Computed values

With DFT (r2SCAN), we obtain for the (001) surface of Pt12Si5 [P4/n] a surface energy of 1.68 J/m2.
Calculations on the (110) surface plane of half-Heusler TiCoSb (no spin) with DFT (r2SCAN) yield a surface energy of 1.92 J/m2.
With DFT (r2SCAN), we obtain for the (10-10) surface plane of Zr4AlC3 [P6_3/mmc, hexagonal] a surface energy of 1.91 J/m2.
With DFT (r2SCAN), we obtain for the (211) surface of YTh2Si2 [P4/mbm] a surface energy of 1.36 J/m2.
With DFT (r2SCAN), we obtain for the (013) surface plane of ordered Ga0.75Al0.25N [Pm, monoclinic] a surface energy of 2.09 J/m2.
With r2SCAN+rVV10, we obtain for the (110) surface plane of HgCd2SeS2 [Cmc2_1, orthorhombic] a surface energy of 0.40 J/m2.
Calculations on the (010) surface plane of johannsenite (CaMnSi2O6) with DFT (r2SCAN) yield a surface energy of 0.93 J/m2.
Calculations on the (01-15) surface plane of Li2Mg3Si2 [R-3m, rhombohedral] with DFT (r2SCAN) yield a surface energy of 0.80 J/m2.
Calculations on the (011) surface of SrZnO2 [Pnma] with DFT (r2SCAN) yield a surface energy of 1.21 J/m2.
Calculations on the (211) surface of Fe3Co [P4/mmm] with DFT (r2SCAN) yield a surface energy of 2.88 J/m2.
With r2SCAN+rVV10, we obtain for the (10-3) surface of Bi3SbS6 [P21/m] a surface energy of 0.32 J/m2.
Calculations on the (0001) surface plane of TaRu7 [P-6m2, hexagonal] with DFT (r2SCAN) yield a surface energy of 2.60 J/m2.